First-principles data

cubic ordered Sn0.375Si0.125Ge0.5 (space group P-43m) was studied in LDA, where its bulk modulus equals 61 GPa. Within PET-OMat-S (machine-learned potential), monoclinic Mn5Pt3Ni4 (space group Pm) (remark: not the ground state) is found to have a volume of 13.0 Å3/atom. The (10-10) facet of trigonal MnFeTe2 (space group P-3m1) (slab thickness = 10.6 Å) was studied in AM05, where its vacuum work function equals 4.45 eV. rhombohedral AsPI6 (space group R3) was studied in r2SCAN+D3(BJ), where its isotropic shear modulus μ (Hill approximation) equals 6.13 GPa, its isotropic Young's modulus in the Voigt–Reuss–Hill (VRH) scheme equals 14.64 GPa, its highest zone-center phonon frequency of the computed cell equals 276.9 cm-1, its E_mix (ref. PI3 and AsI3, both R-3) equals 4.974 meV atom⁻¹ and its Poisson's ratio (Voigt–Reuss–Hill average) equals 0.193. Within HSE06@PBE, the (110) facet of zinc-blende SiC (10.8 Å thick hydrogen-passivated film) is found to have an EA of 2.90 eV. Within PBE, the (11-20) surface of AgGaSbCl (space group R3m) (8.7 Å film) is found to have a mean NN distance of 2.505 angstrom, a vertical distance between the film's topmost and bottommost nuclei of 7.379 angstrom and a closest atom–atom distance of 2.298 angstrom. A sheet of WMoS2Te2 (space group Cm) (2 layers) was studied in r2SCAN+rVV10, where its computed E_g equals 0.00 eV. The (100) facet of orthorhombic WTiO4 (space group Cmmm) (slab thickness = 10.0 Å) was studied in PBE, where its average DOS within approximately ±0.2 eV of the Fermi level equals 0.486 states/eV per atom. Within PBE, the (111) facet of Cu3Au-type VPt3 (slab thickness = 11.3 Å) is found to have a magnetic moment per atom of 0.24 μB/atom. Within PBEsol, rhombohedral ordered Sn0.5Ge0.5 (space group R-3m) is found to have a volume of 28.5 Å3/atom. A Hf_{Th} center in cubic ThB6 (space group Pm-3m) (substitution level 1/4) was studied in LAK (remark: doubtful: it includes the strain energy of another functional's geometry), where its substitution energy equals 3.16 eV. A Si_{Ni}^{×} center (site 1 of 3) in monoclinic Ni3IrSi4 (space group Pm) (relative to the pure elements, supercell of 32 atoms) was studied in PBE (remark: doubtful: it includes the strain energy of another functional's geometry), where its energy of formation equals 2.40 eV. Within PBE+D3, the (11-20) facet of rhombohedral ordered HgS0.5Te0.5 (space group R3m) (slab thickness = 8.7 Å) is found to have an EA of 4.35 eV. A V_{Ge}^{×} center (site 3 of 5) in trigonal ordered PbGe2.5Si2.5 (space group P3m1) (relative to the pure elements, supercell of 36 atoms) was studied in PET-MAD-S 1.6 (machine-learned potential), where its energy of formation equals 3.74 eV. Within PBEsol, the (100) facet of orthorhombic HfMoSi (space group Pnma) (slab thickness = 6.9 Å) is found to have a vacuum work function of 3.33 eV. monoclinic HfZr2GeO8 (space group P2/m) was studied in PBE, where its formation enthalpy equals -2.92 eV per atom. Within LDA, the (001) surface of HfOS (space group P213) (8.4 Å film) is found to have a surface energy σ of 1.86 J/m2. Within MS2, vanadium substituting for Hf in a sheet of HfSTe (with 25% vanadium and +2% equibiaxial strain in the sheet plane) (remark: doubtful) is found to have a vacuum work function of 5.50 eV. Within PBEsol, the (100) surface of GaAl2N3 (space group Cmc21) (9.4 Å film) is found to have a mean NN distance of 1.853 angstrom, a vertical distance between the film's topmost and bottommost nuclei of 7.907 angstrom and a closest atom–atom distance of 1.790 angstrom. Within MACE-MPA-0 (machine-learned potential), anti-CdI2-type Ti2O (space group P-3m1) is found to have a formation enthalpy of -1.89 eV per atom. Within rev-vdW-DF2, a Cl_{S} center in hexagonal WMo3S2Te6 (space group P-6m2) (substitution level 1/6) is found to have a computed energy separation between the highest filled and lowest empty states of 0.000 eV. Within LDA, the (10-10) facet of hexagonal CsMgCl3 (space group P63/mmc) (slab thickness = 6.2 Å) is found to have an ionization energy of 6.30 eV. A neutral Br-on-Cl antisite (site 1 of 3) in Na6Cl5Br (space group C2/m) (36-atom cell, from the pure elements) was studied in SevenNet-l3i5 (machine-learned potential), where its energy of formation equals 0.43 eV. orthorhombic AlInAsSb (space group Pmm2) was studied in HSE06 (remark: doubtful: it includes the strain energy of another functional's geometry), where its E_mix (ref. In2AsSb and Al2AsSb, both P-4m2) equals 10.36 meV atom⁻¹.